Crystal, Symmetry, Case, Theory, Remark, Result
Ga2Se2Te, No. 9, "neutral Te_Ga (next to 3 Se and 1 Te), 40-atom cell, from the pure elements", DFT (LDA), doubtful: it includes the strain energy of another functional's geometry, defect formation energy 2.4 eV
Ir7Rh2, No. 162, -, DFT-r2SCAN, -, lattice constant a 4.695 Å; lattice constant c 6.642 Å; density 20.31 g/cm³; mean distance to the nearest neighbour 2.702 Å; shortest distance between two atoms 2.698 Å
LiCuIn4P2S4, No. 31, -, PET-OMat-S (machine-learned potential), -, energy of formation -0.5 eV/atom
Cu6BiAsS8, No. 216, -, optB86b-vdW, -, density of states within about 0.4 eV of the Fermi level 0.512 states/eV per atom
Ta3TiVC5, R3m, "Hf substituting for Ta (site 3 of 3), 1 in 12", DFT-PBEsol, doubtful: the cell's symmetry or starting geometry may have kept it from a lower structure, density of states within about 0.4 eV of the Fermi level 0.345 states/eV per atom
Hf2ZrTiSe8, No. 12, "two-dimensional crystal, 3 layers", HSE12s, -, electron affinity 5.2 eV
La2Zr2O5Te2, No. 139, -, DD-RSH-CAM+SOC, -, theoretical widest gap near the Fermi level 1.989 eV; theoretical gap between filled and empty levels 1.989 eV
WMoAl2N4, P3m1, "(11-20) surface, 7.5 Å film", DFT-r2SCAN, -, mean distance to the nearest neighbour 1.880 Å; distance between the film's outermost nuclei 6.341 Å; shortest distance between two atoms 1.775 Å
PbBi2Po4, No. 166, -, rVV10, -, elastic constant C44 29.89 GPa; Poisson's ratio (Hill average) 0.276
Si3C2Ge, No. 115, -, DFT-PBEsol, -, density of states within about 0.4 eV of the Fermi level 0.187 states/eV per atom
Zr3Pt3ZnAl2, -, "(010)-oriented slab, about 12 Å thick ({10-10} on the underlying hexagonal axes), with Pd for the outermost Pt", SCAN+rVV10, -, theoretical band gap 0.0 eV
CoCu7, P21/m, "(010) surface, 5.0 Å film", DFT-PBEsol, -, net moment 0.2 μB/atom
Mg5AgIn4, No. 123, "(110) surface, 6.9 Å film", DFT-r2SCAN, -, density of states within about 0.2 eV of the Fermi level 0.509 states/eV per atom
SrSn5, Immm, "(010) surface, 6.9 Å film", DFT-r2SCAN, "doubtful: the k-mesh, or the interpolation on it, may be too coarse", work function 4.0 eV
Co2Si-type Pd2Sn, -, "Mg_Sn, 1 in 8", rev-vdW-DF2, -, density of states within about 0.4 eV of the Fermi level 0.328 states/eV per atom
TaWMo5, No. 107, "neutral Mo_Ta, 35-atom cell", DFT-HSE06, -, density of states within about 0.4 eV of the Fermi level 0.370 states/eV per atom
In4GaAs5, Cm, "neutral In vacancy (site 4 of 4), 30-atom cell", PBEsol+D3(BJ), "doubtful: the moment doesn't fit the electron count, so bands are partly filled on this k-mesh", theoretical gap between filled and empty levels 0.000 eV
Mo5RuPtAl, Pmm2, -, DFT-r2SCAN, -, density of states within about 0.4 eV of the Fermi level 0.581 states/eV per atom
Cu3AsS4, No. 121, "Bi_As, 1 in 4", r2SCAN+rVV10, -, substitution energy 0.3 eV
CdSn2I6, No. 12, "two-dimensional crystal, 1 layer", DFT (LDA), -, ionization energy 6.0 eV
Sc4InAl, -, "(11-20)-oriented slab, about 7 Å thick, with Cd for the outermost Al", vdW-DF3-opt2, -, density of states within about 0.2 eV of the Fermi level 1.574 states/eV per atom
TiTa2Mo6, No. 162, -, EAM (force field), -, shear modulus (Hill average) 97.64 GPa; Young's modulus (Hill average) 255.7 GPa; elastic constant C11 358.1 GPa; elastic constant C12 155.9 GPa; elastic constant C13 153.6 GPa; elastic constant C33 368.2 GPa
Cd3Pb5Sn2Se4Te6, C2, -, DFT-r2SCAN, -, volume 30 Å³/atom
Ca3YZr2N6, -, "(010)-oriented slab, about 10 Å thick ({11-20} on the underlying hexagonal axes), with Mg for the outermost Ca", GAM, -, work function 4.5 eV